{"formula": "RbNaCd3O4", "sg": "Cm", "xc": "DFT-r2SCAN", "nearest-neighbour bond length d(Cd–O) [angstrom]": 2.10, "nearest-neighbour bond length d(Na–O) [angstrom]": 2.25, "nearest-neighbour bond length d(Rb–O) [angstrom]": 3.05}